Computed values

Task: estimate the DFT (r2SCAN) result for CaAlO(BO3) (space group P63, hexagonal).
Answer: energy above competing phases 112 meV/atom